First-principles data

formula	case	functional	remark	¹⁷O QCC (C_Q) [MHz]	asymmetry parameter of the nuclear quadrupole interaction
low-density amorphous InGaZnO4 (5.53 g/cm³)	O atom (bonded to 2 In and 1 Zn; 3.96 Å from the defect) at interstitial H (charge -1; as H on metal; nearest metals Ga at 1.5 Å, Ga at 2.5 Å, Zn at 2.8 Å, Ga at 3.3 Å and Ga at 3.4 Å)	DFT (r2SCAN)	such values missed their lab check; a learned potential made the glass; usually not the lowest form at this charge; includes a lasting rearrangement of the glass	5.11	0.29